| Crystal | System | Method | Remark | Result |
|---|---|---|---|---|
| hcp Ru(0001) after random deposition of 7.9 F atoms per nm² and a subsequent anneal | ensemble average over 2 supercells, each 101 Å² in surface area | r2SCAN + Boltzmann transport | this method missed its lab check | 1 − p, with p the Fuchs specularity parameter (0 for specular reflection) 0.492; resistivity size-effect coefficient per surface, Δρ × t, thick-film limit 3.52 μΩ cm nm |
| Al-terminated CsCl-type NiAl(100) with one adsorbed Cl atom per cell | 131 Å² surface cell | r2SCAN + Boltzmann transport | this method missed its lab check on pure metals | 1 − p, with p the Fuchs specularity parameter (0 for specular reflection) 0.059; resistivity size-effect coefficient per surface, Δρ × t, thick-film limit 0.67 μΩ cm nm; cross section for diffuse scattering per defect 4.8 Å²; added resistivity × thickness versus the clean surface, scaled to one defect per nm² 0.54 μΩ cm nm |
| Al-terminated C2/m CuAl(001) with one adsorbed F atom per cell | cut with its top layer 0.22 Å above the next (Al) layer, termination variant 1, 146 Å² surface cell, cell with β = 125° | r2SCAN + Boltzmann transport | this method missed its lab check on pure metals; the bare face reconstructs in this cell | 1 − p, with p the Fuchs specularity parameter (0 for specular reflection) 0.599; resistivity size-effect coefficient per surface, Δρ × t, thick-film limit, average over current directions 14.04 μΩ cm nm; surface-scattering contribution to the resistivity–thickness product per surface, thick-film limit, current along [010] 10.19 μΩ cm nm; surface-scattering contribution to the resistivity–thickness product per surface, thick-film limit, current along [100] 17.87 μΩ cm nm; cross section for diffuse scattering per defect 4.5 Å²; added resistivity × thickness versus the clean surface, scaled to one defect per nm² 1.07 μΩ cm nm |
| fluorite NiSi2(110) with a flat, clean surface | primitive surface mesh | r2SCAN + Boltzmann transport | this method missed its lab check on pure metals | 1 − p, with p the Fuchs specularity parameter (0 for specular reflection) 0.261; resistivity size-effect coefficient per surface, Δρ × t, thick-film limit, average over current directions 6.74 μΩ cm nm; surface-scattering contribution to the resistivity–thickness product per surface, thick-film limit, current along [11̄0] 10.67 μΩ cm nm; surface-scattering contribution to the resistivity–thickness product per surface, thick-film limit, current along [001] 2.76 μΩ cm nm; complement of the specularity parameter, 1 - p, before structural relaxation (0 for specular scattering) 0.167; thickness-normalised excess resistivity Δρ·d for one surface of a thick film, 100% diffuse scattering 25.86 μΩ cm nm |